hybrid DFT (HSE06) predicts that interstitial C in monoclinic HfO2 in P21/c has a distance from the C atom to its nearest neighbour, O (charge -2) of 1.40 Å. DD-RSH-CAM predicts that a C-on-O substitution in tetragonal barium titanate (on the 2c site with 2 Ti neighbours at a mean 1.99 Å) (remark: the perfect host is probably unstable at 0 K) has a distance from the C atom to its nearest neighbour, O (charge +6) of 1.26 Å and a displacement of the C atom from the lattice site (charge +6) of 2.83 Å.